| formula | symmetry | system | method | remark | result |
|---|---|---|---|---|---|
| reaction cod* → cyclo[CCH2CH2CHCHCH2CH2CH]* + H* on Ir(111) | - | cod: 1,5-cyclooctadiene | harmonic transition-state theory on RPBE//rev-vdW-DF2 | - | log10 of the forward rate constant in s⁻¹ at 200 °C 11.5; log10 of the forward rate constant in s⁻¹ at 300 °C 11.8; log10 of the forward rate constant in s⁻¹ at 400 °C 11.9; log10 of the reverse rate constant in s⁻¹ at 300 °C, per site at unit coverages 7.7; log10 of the reaction probability per gas-surface collision at 300 °C -7.8 |
| reduced-density amorphous InGaZnO4 (ρ = 5.24 g cm⁻³) | - | Zn atom (bonded to 5 O; 3.91 Å from the defect) at interstitial H (charge +1; as a hydroxyl; nearest metals Ga at 2.5 Å, Zn at 2.5 Å, Zn at 2.9 Å, In at 3.1 Å and In at 3.4 Å) | r²SCAN | not checked against measurements; a learned potential made the glass; without the cell's charged background, about 0.2 eV higher per unit of positive charge; with the core hole its sign may differ | Zn 1s binding energy shift without final-state effects, relative to the Zn average in the defect-free film 0.36 eV; initial-state contribution to the Zn 1s binding energy shift, referenced to the same atom with no defect present -0.07 eV |
| cyclo[CCHCHCHCH]_ads → cyclo[CCCHCHCH]_ads + H_ads at the ruthenium (10-11) surface | - | - | RPBE//rev-vdW-DF2 | - | activation energy (E_a) relative to the adsorbed reactant state 0.61 eV |
| CaNi2Si | P63/mmc | (0001) top surface, current along [11-20], single crystal with fully diffuse surfaces | r2SCAN + a Boltzmann size-effect model | not checked against measurements; its bulk resistivity comes from a calculation that missed its lab check | electrical resistivity at T = 295 K for a square cross-section interconnect line with 5 nm width 20.6 μΩ cm; electrical resistivity at T = 295 K for a square cross-section interconnect line with 10 nm width 14.3 μΩ cm; electrical resistivity at T = 295 K for a square cross-section interconnect line with 20 nm width 11.2 μΩ cm |